Calculated properties

Compound; Symmetry; Functional; Log moment slope with log volume; Hydrostatic bulk modulus [GPa]
ZrSc2P; Cmcm; r2SCAN meta-GGA; 1.04; 95.3
GaMgSc2; P4/mmm; r2SCAN meta-GGA; 1.31; 66.1